When a (11-20) slab of Sr2Ag2AsPb (space group P-6m2, no. 187) (slab thickness = 9.4 Å) is calculated with revPBE+D3(BJ), the theoretical band gap is 0.00 eV.
We ran RPBE on a (11-20) slab of GeS (space group R3m, no. 160) (slab thickness = 15.0 Å) (remark: doubtful: it includes the strain energy of another functional's geometry) and found that its surface energy is -0.05 J/m2.
We ran PBEsol on a (010) slab of Ge2Sc2SeTe4 (space group Cm, no. 8) (slab thickness = 8.6 Å) and found that its surface energy is 0.29 J/m2.
When bulk GeTe (R3m) is measured, the optical gap is 0.8 eV (crystalline, approximate absorption edge, probably Burstein-shifted above the true gap). We ran HSE06@PBE on the (11-20) surface of α-GeTe (space group R3m) (12.5 Å film) and found that its theoretical band gap is 0.97 eV.
Measurements on CdS (P63mc) find a formation enthalpy of -0.84 eV/atom (α (hexagonal), 298 K). We ran PW91 on wurtzite CdS (space group P63mc, no. 186) (remark: doubtful: it includes the strain energy of another functional's geometry) and found that its formation energy is -0.67 eV/atom.
We ran PET-OMat-S (machine-learned potential) on a neutral germanium vacancy defect (site 2 of 5) in ordered Si0.5Ge2.5N4 (space group Pm, no. 6) (pure-element reservoirs, 28-atom supercell) and found that its formation energy is 8.85 eV.
When a (010) slab of ordered NbAs0.5P0.5 (space group Imm2, no. 44) (slab thickness = 6.8 Å) is calculated with r2SCAN, the work function is 4.71 eV.
We ran PBEsol on a (11-20) slab of ScLiS2 (space group R-3m, no. 166) (slab thickness = 7.4 Å) (remark: doubtful: it includes the strain energy of another functional's geometry) and found that its surface energy is 0.89 J/m2.
In experiments on NaNO3 (R-3c), a = 5.07, c = 16.829 Å (soda niter (calcite type), 298 K, X-ray diffraction). When nitratine (NaNO3) (space group R-3c, no. 167) is calculated with PBE, the lattice constant a is 5.164 Å and the lattice constant c is 17.02 Å.
When NbAsO5 (space group P4/nmm, no. 129) is calculated with PBE, the volume is 13.6 Å³/atom.
When AlIn2Sb3 (space group I-4m2, no. 119) is calculated with HSE06@PBE, the theoretical smallest direct gap is 0.906 eV.
We ran PBE on a neutral sulfur vacancy defect (next to 3 W) in a sheet of MoW2S6 (27-atom supercell) and found that its electron affinity is 4.40 eV.
When a (110)-cut slab of GaFe3 (thickness of about 8 Å, with substitution of the outermost Fe by Ru) is calculated with PBE, the work function is 4.67 eV.
When a (11-20) slab of ordered PbTe0.5S0.5 (space group R-3m, no. 166) (slab thickness = 8.7 Å) is calculated with HSEsol, the ionization potential is 5.13 eV.
When layered NbLiO2 is calculated with PBE, the theoretical band gap is 1.68 eV.
We ran r2SCAN on a (11-20) slab of CuPt-ordered In0.5Ga0.5P (slab thickness = 4.0 Å) and found that its ionization potential is 5.75 eV.
When a (001) slab of pyrite-type NiP2 (slab thickness = 10.8 Å) is calculated with r2SCAN (remark: doubtful: it includes the strain energy of another functional's geometry), the surface energy is 1.19 J/m2.
When P substituting for As in CuAu-ordered GaAlAs2 (space group P-4m2) (1 in 16) is calculated with LDA (remark: doubtful: it includes the strain energy of another functional's geometry), the substitution energy is -0.20 eV.
When a (110) slab of MoSi2-type Zr2Cu (slab thickness = 9.0 Å) is calculated with PBEsol, the work function is 3.90 eV.
We ran PBE on a neutral H interstitial in La2TiBiO6 (space group R3) (30-atom cell) and found that its theoretical widest gap near the Fermi level is 1.345 eV and its theoretical gap between filled and empty levels is 0.897 eV.
When HfZrGeTiO8 (space group I-4) is calculated with r2SCAN, the theoretical widest gap near the Fermi level is 3.655 eV and the theoretical gap between filled and empty levels is 3.655 eV.
When silicon-site aluminum in ordered MgSn0.5Si0.5N2 (space group I-4, no. 82) (1-in-4 replacement) is calculated with PBE, the net spin moment of the cell is 0.928 μB and the largest spin moment on one atom is 0.072 μB.
When a (10-10) slab of 2H-SiC (H-terminated 5.4 Å slab) is calculated with PBE, the electron affinity is 1.62 eV.
We ran PBE+D3(BJ) on a (11-20) slab of Ga2CO (space group P3m1, no. 156) (slab thickness = 6.7 Å) (remark: doubtful) and found that its work function is 5.05 eV.
When a (010)-cut slab of CoTe2 (thickness: approx. 9 Å) is calculated with PBE, the magnetic moment is 0.02 μB/atom.
When Al3Ni3Zr2Hf (space group Amm2, no. 38) is calculated with PET-OMat-S (machine-learned potential), the shear modulus (Hill average) is 58.37 GPa, the Young's modulus (Hill average) is 152.7 GPa, the Poisson's ratio (Hill average) is 0.308, the longitudinal speed of sound in a polycrystal is 5.413 km/s, the transverse speed of sound in a polycrystal is 2.851 km/s and the elastic Debye temperature is 377.6 K.
We ran revPBE on a neutral germanium vacancy defect in ordered Sn0.5Ge0.5 (space group R-3m, no. 166) (28-atom simulation cell, Sn-rich chemical potentials) (remark: doubtful: it includes the strain energy of another functional's geometry) and found that its formation energy is 1.42 eV.
We ran revPBE on gallium-site tin in ordered In0.5Ga0.5N (space group R3m, no. 160) (1-in-7 replacement) and found that its theoretical gap between filled and empty levels is 0.000 eV.
We ran PBE+D3 on a (0001) slab of β-Ge3N4 (slab thickness = 7.8 Å) and found that its electron affinity is 5.29 eV.
We ran PBEsol on a neutral magnesium vacancy defect (next to 4 S) in ordered Mg0.4Zn0.6S0.8Se0.2 (space group Cm, no. 8) (30-atom supercell) and found that its mean outward shift of the defect site's first shell of neighbours is -0.113 Å and its largest shift of a host atom is 0.146 Å.
We ran PBEsol on a neutral Te-on-Ag antisite in AgAlTe2 (space group R-3m) (28-atom cell, from the pure elements) and found that its formation energy is 0.62 eV.
We ran PBE on Pt6ZrLi (space group P4/mmm, no. 123) and found that its lattice constant a is 3.993 Å, its lattice constant c is 7.815 Å, its density is 16.91 g/cm³, its mean distance to the nearest neighbour is 2.768 Å and its mean distance from Li to its 12 nearest neighbours is 2.774 Å.